Compound  Space group  Functional  Remark  Result  lab value
Cs3BaZrSbTe3  P2_1/c, monoclinic  DFT-r2SCAN  -  theoretical density 4.09 g/cm^3; decomposition energy (negative if stable) 121 meV atom⁻¹; cohesive energy 3.36 eV per atom  -
(001) Tl3Sc3Te2Se4 surface  C2/m, monoclinic  DFT-r2SCAN  may be polar  specific surface energy 0.58 J m⁻²  -
Tl4PbBi3  P4/mmm, tetragonal  DFT-r2SCAN  -  theoretical density 10.91 g/cm^3; decomposition energy (negative if stable) 51 meV atom⁻¹; cohesive energy 2.23 eV per atom; D(E_F) 0.46 per eV per atom  -
LiY2AlB8  Amm2, orthorhombic  DFT-r2SCAN  -  theoretical density 4.08 g/cm^3; cohesive energy 5.78 eV per atom; D(E_F) 0.154 per eV per atom  -
α-calcium metasilicate  C2/c, monoclinic  PBE0  -  static dielectric constant ε_0 9.5  CaSiO3 (wollastonite, P-1): static permittivity = 6 (at 10 kHz)
AlCr12Rh7O48  R3, rhombohedral  r²SCAN+U  -  theoretical density 3.60 g/cm^3; decomposition energy (negative if stable) 35 meV atom⁻¹  -
CuNi4O5  C2/m  r²SCAN+U  -  largest atomic magnetic moment 1.65 Bohr magnetons; spontaneous magnetization 0.00 T; ferromagnetic stabilization energy relative to the lowest competing magnetic order -97 meV per magnetic atom  -
Hf2Ru3Sb2  R3m, rhombohedral  optB86b-vdW  -  ΔH_f -0.56 eV per atom  -
germanium(IV) sulfide (GeS2)  Cmmm, orthorhombic  DD-r²SCANH with spin-orbit coupling  -  computed bandgap 2.81 eV  GeS2 (phase not stated): band gap = 3.4 eV
Ag3In2AlO6  C2/m, monoclinic  DFT-r2SCAN  -  high-frequency dielectric constant 5.18; lowest optical phonon frequency at Γ 65 cm^-1; ω_max(Γ) with LO–TO splitting 684 cm^-1; average polar-mode frequency ⟨ω⟩ 379 cm^-1  -
Bi4S5  I4/m  r²SCAN+rVV10  -  current spin polarization (I_maj − I_min)/(I_maj + I_min) 0.00 %; rms Fermi velocity 7.26 10⁵ m/s; minimum plasma frequency over all directions 3.82 eV; resistivity scaling figure of merit ρ_0 × λ 17.3 10⁻¹⁶ Ω m²; product of bulk resistivity and mean free path along the most favourable axis 10.9 10⁻¹⁶ Ω m²; product of bulk resistivity and mean free path along the least favourable axis 24.6 10⁻¹⁶ Ω m²  -
(100) ordered Sc0.5Al0.5N surface  Pna2_1, orthorhombic  DFT-r2SCAN  -  ionization potential (IP) 4.47 eV  -